We ran PET-OMat-S (machine-learned potential) on HfNbMo2C2 (P3m1, trigonal) and found that its heat of formation is -0.39 eV atom⁻¹. We ran PBE on HgGaSe2 (I-42m, tetragonal) and found that its heat of formation is -0.23 eV atom⁻¹. When NaAg4Br5 (C2/m, monoclinic) is calculated with PET-MAD-S 1.6 (machine-learned potential), the heat of formation is -0.81 eV atom⁻¹. We ran LDA on BaSrHf2O6 (P4/mmm, tetragonal) (remark: doubtful: it includes the strain energy of another functional's geometry) and found that its heat of formation is -3.88 eV atom⁻¹. We ran WC on Pt10GaAlP2 (Pmmm) (remark: doubtful: it includes the strain energy of another functional's geometry) and found that its heat of formation is -0.54 eV atom⁻¹. We ran revPBE+D3(BJ) on KNaMgF4 (I4mm, tetragonal) (remark: doubtful: it includes the strain energy of another functional's geometry) and found that its heat of formation is -3.07 eV atom⁻¹. When HfNiSi4 (R-3m) is calculated with PBE (remark: doubtful: it includes the strain energy of another functional's geometry), the heat of formation is -0.33 eV atom⁻¹. When Pb5SSe2Te2 (R3m, rhombohedral) is calculated with revTPSS (remark: doubtful: it includes the strain energy of another functional's geometry), the heat of formation is -0.49 eV atom⁻¹. When Ru2P (Fm-3m, cubic) is calculated with PBEsol, the heat of formation is -0.34 eV atom⁻¹. We ran r2SCAN on CoNiPAs (Pmm2, orthorhombic) and found that its heat of formation is -0.32 eV atom⁻¹. When Au4InAg (R3, rhombohedral) is calculated with PBEsol, the heat of formation is -0.11 eV atom⁻¹. We ran RPBE on Hf3GeSi2N8 (Pm, monoclinic) (remark: doubtful: it includes the strain energy of another functional's geometry) and found that its heat of formation is -0.96 eV atom⁻¹. When Y2AuAlSe5 (P3m1) is calculated with PBEsol (remark: doubtful: it includes the strain energy of another functional's geometry), the heat of formation is -1.12 eV atom⁻¹. We ran PBE on Nd3Ni4Ge2Si2 (Immm, orthorhombic) and found that its heat of formation is -0.63 eV atom⁻¹. We ran LAK on MgCd2SnO4 (Amm2, orthorhombic) (remark: doubtful: it includes the strain energy of another functional's geometry) and found that its heat of formation is -1.62 eV atom⁻¹. We ran PBEsol on La5AlO9 (R3, rhombohedral) and found that its heat of formation is -3.40 eV atom⁻¹. When LiAu3 (Pm-3m) is calculated with SevenNet-l3i5 (machine-learned potential), the heat of formation is -0.36 eV atom⁻¹. When Mo3VS5Se3 (P3m1) is calculated with r2SCAN+rVV10 (remark: doubtful: it includes the strain energy of another functional's geometry), the heat of formation is -0.95 eV atom⁻¹. We ran PBEsol on RhPtCu6 (P-6m2) (remark: doubtful: it includes the strain energy of another functional's geometry) and found that its heat of formation is 0.00 eV atom⁻¹. We ran SevenNet-l3i5 (machine-learned potential) on BaSnN2C2S2Cl2 (Pm) and found that its heat of formation is -0.69 eV atom⁻¹. We ran SevenNet-0+D3(BJ) (machine-learned potential) on ordered Ge0.25Si0.75O2 (C2, monoclinic) and found that its heat of formation is -2.56 eV atom⁻¹. When a sheet of MoReSe4 is calculated with PBE (remark: doubtful: it includes the strain energy of another functional's geometry), the heat of formation is -0.40 eV atom⁻¹. We ran PET-OMat-S (machine-learned potential) on TlGaSeTe (R3m, rhombohedral) (remark: doubtful: it includes the strain energy of another functional's geometry) and found that its heat of formation is -0.22 eV atom⁻¹. We ran r2SCAN on GeSi5 (P3m1, trigonal) (remark: doubtful: it includes the strain energy of another functional's geometry) and found that its heat of formation is 0.01 eV atom⁻¹.